η-Mn3N2 (space group I4/mmm), (110) surface, 7.9 Å film by DFT-PBEsol (remark: not the ground state) -> surface formation energy 1.18 J/m^2
BiSO (space group I4/mmm), (100) face, 7.8 Å thick by hybrid DFT (HSE06) (remark: doubtful: it includes the strain energy of another functional's geometry) -> surface formation energy 0.41 J/m^2
Y$_2$C electride (space group R$\bar{3}$m), (11$\bar{2}$0) face, 8.9 Å thick by SG4 (remark: doubtful: it includes the strain energy of another functional's geometry) -> surface formation energy 1.44 J/m^2
Mg$_2$GeSiO$_6$ (space group P2$_1$/c), (010) face, 7.6 Å thick by rigid-ion Morse (force field) -> surface formation energy 1.85 J/m^2
Ti$_3$N (space group R$\bar{3}$c), (10$\bar{1}$0) face, 5.9 Å thick by DFT-PBEsol -> surface formation energy 2.56 J/m^2
MnP-type PdSi, (110) face, 5.8 Å thick by r²SCAN+SOC (remark: doubtful: it includes the strain energy of another functional's geometry) -> surface formation energy 1.44 J/m^2
Pt5Cu (space group C2/m), (100) surface, 11.6 Å film by MACE-MPA-0 (machine-learned potential) -> surface formation energy 1.82 J/m^2
SrMg$_2$Rh (space group Cmcm), (001) face, 16.0 Å thick by r²SCAN+SOC -> surface formation energy 0.77 J/m^2
HfTi$_4$MoN$_6$ (space group C2/m), (100) face, 4.5 Å thick by r²SCAN+D3(BJ)-ATM -> surface formation energy 3.17 J/m^2
BeCdO$_2$ (space group I$\bar{4}$2d), (110) face, 8.2 Å thick by PET-OMat-S+D3(BJ) (machine-learned potential) -> surface formation energy 1.25 J/m^2
BaScSi (space group P4/nmm), (101) face, 8.0 Å thick by DFT-PBEsol -> surface formation energy 0.97 J/m^2
In$_4$GaTe$_3$Se$_2$ (space group R3m), (010) face, 8.4 Å thick by hybrid DFT (HSE06) (remark: doubtful: it includes the strain energy of another functional's geometry) -> surface formation energy 0.12 J/m^2
LiScPdGe (space group F$\bar{4}$3m), (110) face, 4.4 Å thick by DFT (r2SCAN) -> surface formation energy 1.19 J/m^2
SrAgIn (space group P$\bar{6}$2m), (10$\bar{1}$0) face, 20.2 Å thick by HISS (remark: doubtful: it includes the strain energy of another functional's geometry) -> surface formation energy 0.67 J/m^2
YScAu$_2$Ge$_2$ (space group P3m1), (11$\bar{2}$0) face, 6.5 Å thick by rMS-RPBEl (remark: doubtful: it includes the strain energy of another functional's geometry) -> surface formation energy 1.35 J/m^2
Ni$_6$Ge$_2$Si (space group P$\bar{6}$2m), (10$\bar{1}$0) face, 11.1 Å thick by HSE12s (remark: doubtful: it includes the strain energy of another functional's geometry) -> surface formation energy 1.95 J/m^2